DFT results

1. elementary step SiH2I2* + * → SiH2I* + I* on NbSi2(10-12) with Si termination: harmonic transition-state theory on optB88-vdW//rev-vdW-DF2 (remark: the same calculation in rev-vdW-DF2 missed its lab check on barriers; an adsorbate has partly split; it probably has a faster way to split) base-10 logarithm of the forward reaction rate constant in s⁻¹ at 200 °C 12.2, base-10 logarithm of the forward reaction rate constant in s⁻¹ at 300 °C 12.3, base-10 logarithm of the forward reaction rate constant in s⁻¹ at 400 °C 12.3
2. CH* → C* + H* on the Al-terminated (100) surface of RuAl: harmonic transition-state theory on RPBE//rev-vdW-DF2 (remark: the barrier may be too low, as DFT didn't follow the whole path) base-10 logarithm of the forward reaction rate constant in s⁻¹ at 200 °C -3.5, base-10 logarithm of the forward reaction rate constant in s⁻¹ at 300 °C -0.6, base-10 logarithm of the forward reaction rate constant in s⁻¹ at 400 °C 1.4, lg(k_rev/s⁻¹) at 300 °C, site-normalised, unit coverages 2.9
3. H atom transfer from adsorbed SiHBr2 to the Si-terminated C54-TiSi2(111) surface, leaving SiBr2*: harmonic transition-state theory on RPBE//rev-vdW-DF2 base-10 logarithm of the forward reaction rate constant in s⁻¹ at 200 °C 11.3, base-10 logarithm of the forward reaction rate constant in s⁻¹ at 300 °C 11.5, base-10 logarithm of the forward reaction rate constant in s⁻¹ at 400 °C 11.7, lg(k_rev/s⁻¹) at 300 °C, site-normalised, unit coverages 10.9
4. CHCHCCH + O → CHCCHC + OH reaction with all species adsorbed on Ir(211): harmonic transition-state theory on RPBE//rev-vdW-DF2 log10 of the site-normalized forward rate constant in s⁻¹ at unit coverages, 200 °C 1.1, log10 of the site-normalized forward rate constant in s⁻¹ at unit coverages, 300 °C 3.3, log10 of the site-normalized forward rate constant in s⁻¹ at unit coverages, 400 °C 4.8, lg(k_rev/s⁻¹) at 300 °C, site-normalised, unit coverages 4.4
5. the reaction SiHCl2* → SiHCl* + Cl* on Si-terminated ZrSi2(021) (axes c < a < b): harmonic transition-state theory on optB88-vdW//rev-vdW-DF2 (remark: the same calculation in rev-vdW-DF2 missed its lab check on barriers) base-10 logarithm of the forward reaction rate constant in s⁻¹ at 200 °C 7.9, base-10 logarithm of the forward reaction rate constant in s⁻¹ at 300 °C 8.7, base-10 logarithm of the forward reaction rate constant in s⁻¹ at 400 °C 9.2, lg(k_rev/s⁻¹) at 300 °C, site-normalised, unit coverages 3.8
6. elementary step Si3H8* + * → SiH3SiHSiH3* + H* on Mo3Si(110) with Si termination: harmonic transition-state theory on RPBE//rev-vdW-DF2 (remark: it probably has a faster way to split) base-10 logarithm of the forward reaction rate constant in s⁻¹ at 200 °C 7.9, base-10 logarithm of the forward reaction rate constant in s⁻¹ at 300 °C 8.9, base-10 logarithm of the forward reaction rate constant in s⁻¹ at 400 °C 9.6, log10 of the reactive sticking coefficient at 300 °C -2.1
7. the reaction Zn(C2H5)(acac)* → Zn(acac)* + C2H5* on Ru(0001), acac: acetylacetonate: harmonic transition-state theory on rev-vdW-DF2 (remark: this method missed its lab check on barriers) base-10 logarithm of the forward reaction rate constant in s⁻¹ at 200 °C 10.0, base-10 logarithm of the forward reaction rate constant in s⁻¹ at 300 °C 10.6, base-10 logarithm of the forward reaction rate constant in s⁻¹ at 400 °C 10.9, lg(k_rev/s⁻¹) at 300 °C, site-normalised, unit coverages 8.2, log10 of the reactive sticking coefficient at 300 °C 0.0
8. MoO(CH3)Cl2 + H → MoOCl2 + CH4 reaction with all species adsorbed on Mo(110): harmonic transition-state theory on rev-vdW-DF2 (remark: this method missed its lab check on barriers; a bond is so stretched that an adsorbate may be little more than its pieces; a lower path, on which other bonds change too, may exist; the barrier may be far too high, as the path may not begin at the reactant's lowest pose; further bonds break past the saddle) log10 of the site-normalized forward rate constant in s⁻¹ at unit coverages, 200 °C -3.8, log10 of the site-normalized forward rate constant in s⁻¹ at unit coverages, 300 °C -0.9, log10 of the site-normalized forward rate constant in s⁻¹ at unit coverages, 400 °C 1.2